Crystal & System & Functional & Mean bismuth–carboxyl oxygen bond length [angstrom] & Average Bi–O distance to the hydroxo ligands [angstrom] & Average Bi–OH₂ bond length [angstrom] & Number of hydrogen bonds accepted from the solute by outer-shell water molecules & n_HB accepted from outer-shell waters \\
\hline
[Bi(C2H3O2)(OH)(H2O)4]+ in water & pentagonal pyramidal, singlet, ligand bound by 1 carboxyl O; ligand, in any protonation state: acetate & B3LYP-D4/C-PCM with 12 explicit outer waters & 2.488 & 2.130 & 2.522 & 8 & 4 \\